DFT results

Calculations on rhombohedral ZrTi₂Ta₂N₅ (zirconium titanium tantalum nitride) (R3m) with PET-MAD-S 1.6 (machine-learned potential) yield a ΔE_f of -1.58 eV/atom.